| formula | space group | system | theory | remark | result |
|---|---|---|---|---|---|
| La2AuSn2 | C2/m | - | r2SCAN meta-GGA | - | MFA critical temperature Tc 268 K; Weiss temperature 266 K |
| triclinic Fe₃(AsO₄)₂(O₂)₄ | P1, #1 | - | r2SCAN+U | - | net magnetization 0.00 μB per atom |
| monoclinic CaHg₂Br₆ | C2/c, #15 | - | r2SCAN+rVV10 | - | Hg quadrupolar coupling constant CQ (absolute value) 163 MHz; highest-frequency Hg NQR line 83.4 MHz |
| spinel LiFeCr₄O₈ | - | - | r2SCAN meta-GGA | - | Weiss temperature -605 K |
| orthorhombic LaMg₃Ag | Pnma, #62 | - | r2SCAN meta-GGA | - | main component Vzz of the EFG tensor at Ag 1.14 ×10²¹ V/m²; asymmetry parameter η of the Ag EFG tensor 0.15 |
| BaBe2Si2O7 | Pmn21 | La on Ba's site, in the growth that favours it most | r2SCAN with HSE06 band edges | further charges may be stable | E_form (EF at midgap) 0.08 eV |
| Tc3Mo on amorphous SiO2 | - | - | r2SCAN meta-GGA | a learned potential made the glass | W_sep (unrelaxed) 1.601 J m-2 |
| rhombohedral Fr₄HgSb₂ | R3̄m, #166 | - | r2SCAN+rVV10 shifted to the HSE06 gap | - | α_dir(589 nm) 8.0 per μm |
| monoclinic Cs₂USe₃ | C2/m, #12 | - | r2SCAN+rVV10 shifted to the HSE06 gap | - | computed E_onset − Eg 0.01 eV |
| amorphous SiO₂/largely crystalline HfO₂ with a layer of W oxide | - | - | r2SCAN meta-GGA | a learned potential made the glass | threshold voltage shift -0.324 V |
| rhombohedral TlVF₂ | R3̄m, #166 | - | r2SCAN+U+rVV10 | - | daylight transmittance of a 10 nm film 55 % |
| tetragonal MnNiRh₄Ga₂ | P4/mmm, #123 | - | r2SCAN with spin–orbit coupling | - | magnetocrystalline anisotropy coefficient -0.21 MJ/m³; MAE -0.070 meV per magnetic atom |
| tetragonal NbPd₆Au₂ | P4₂/mnm, #136 | - | r2SCAN meta-GGA | - | main component Vzz of the EFG tensor at Au -10.7 ×10²¹ V/m²; asymmetry parameter η of the Au EFG tensor 0.23 |
| monoclinic Rb₄AgAuSb₂ | C2/m, #12 | - | r2SCAN+rVV10 | - | main component Vzz of the EFG tensor at Au -48.1 ×10²¹ V/m²; asymmetry parameter η of the Au EFG tensor 0.02; Au quadrupolar coupling constant CQ (absolute value) 636 MHz; highest-frequency Au NQR line 318 MHz |
| CuBS2 | P21 | - | r2SCAN meta-GGA | - | √⟨u²⟩ per Cartesian component for Cu at 298 K 0.116 Å; √⟨u²⟩ per Cartesian component for B at 298 K 0.101 Å; √⟨u²⟩ per Cartesian component for S at 298 K 0.094 Å |
| rhombohedral Ce₂GeBr₂ | R3̄m, #166 | - | HSE06 hybrid DFT | - | computed bandgap energy 0.76 eV |
| tetragonal SrLaMg₂Co | P4/mmm, #123 | - | r2SCAN with spin–orbit coupling | - | Co orbital magnetic moment (spin quantization axis along c) 0.059 μ_B |
| trigonal LaYIr₂Ga₂ | P3̄m1, #164 | 193Ir Mössbauer parameters | r2SCAN meta-GGA | - | quadrupolar splitting for Ir 5.22 mm/s; main component Vzz of the EFG tensor at Ir 33.8 ×10²¹ V/m²; asymmetry parameter η of the Ir EFG tensor 0.00 |
| orthorhombic Mg₃Nb₂O₈ | Cmce, #64 | Nb interstitial | r2SCAN with HSE06 band edges | - | (-2/-3) level relative to the valence band maximum 5.85 eV; (-2/-3) level's depth below the conduction band minimum 0.26 eV |
| tetragonal BaNiS₂ | P4/nmm, #129 | - | r2SCAN with spin–orbit coupling | - | magnetocrystalline anisotropy coefficient 0.10 MJ/m³; MAE 0.056 meV per magnetic atom |
| triclinic IrTe₇Cl₇ | P1̄, #2 | - | r2SCAN+rVV10 | - | main component Vzz of the EFG tensor at Ir -4.16 ×10²¹ V/m²; asymmetry parameter η of the Ir EFG tensor 0.47; Ir quadrupolar coupling constant CQ (absolute value) 82.2 MHz; highest-frequency Ir NQR line 42.6 MHz |
| rutile stannic oxide | P4₂/mnm, #136 | Sn vacancy | r2SCAN with HSE06 band edges | - | no. of unpaired e⁻ (charge +4) 2 |
| rhombohedral Bi₄Te₃S₃ | R3m, #160 | electron carriers | r2SCAN with spin–orbit coupling | The undoped crystal's own electrons and holes change the coefficient by 10 μV/K or more up to 10¹⁹ per cm³ at 300 K, up to 10²⁰ at 600 K and up to 10²⁰ at 900 K, and the second set's often at heavier doping and lower temperature too. Those values, of which some even have their sign reversed, hang on the gap, and on giving electrons and holes the same relaxation time. r2SCAN usually makes a gap too narrow. HSE06 gives these bands a gap of 0.03 eV | thermopower S with 1e+18 carriers/cm³ at 600 K 8 μV/K; thermopower S with 1e+19 carriers/cm³ at 600 K -14 μV/K |
| orthorhombic RbMoO₃(IO₃) (rubidium molybdenyl iodate) | Pna2₁, #33 | C substitutional on O, Wyckoff position 4a at (0.06, 0.52, 0.97), chemical potentials set by the host's decomposition phases | r2SCAN with HSE06 band edges | - | formation energy at the VBM for charge state +4 -0.27 eV |
| rhombohedral ThNF (thorium nitride fluoride) | R3̄m, #166 | S substitutional on N, optimal growth conditions for forming the defect | r2SCAN with HSE06 band edges | - | E_form (EF at midgap) 1.16 eV |
| tetragonal Zr₃Pd₄Bi₄ | I4̄2m, #121 | - | GW (G0W0@r2SCAN) | - | computed bandgap energy 0.51 eV |
| tetragonal CaFeIrP₂ | I4̄m2, #119 | - | r2SCAN with spin–orbit coupling | - | magnetocrystalline anisotropy coefficient 1.86 MJ/m³; MAE 0.91 meV per magnetic atom |
| rhombohedral Y₂FeRu₃ | R3̄m, #166 | - | r2SCAN with spin–orbit coupling | - | magnetocrystalline anisotropy coefficient -0.77 MJ/m³; MAE -0.50 meV per magnetic atom |
| monoclinic CaAuGaAl | C2/m, #12 | - | r2SCAN meta-GGA | - | Au quadrupolar coupling constant CQ (absolute value) 108 MHz; highest-frequency Au NQR line 58.9 MHz |
| V5Fe6Zn | Immm | - | r2SCAN with spin–orbit coupling | - | magnetocrystalline anisotropy coefficient 0.039 MJ/m³; MAE 0.0034 meV per magnetic atom |
| tetragonal Cr₂Rh₉Zn | P4/mmm, #123 | - | r2SCAN with spin–orbit coupling | - | magnetocrystalline anisotropy coefficient 0.071 MJ/m³; MAE 0.036 meV per magnetic atom |
| Pb(111) on Sr2TiO4(001) (K2NiF4 structure) | - | - | r2SCAN+rVV10 | - | equilibrium interfacial distance d0 2.96 Å |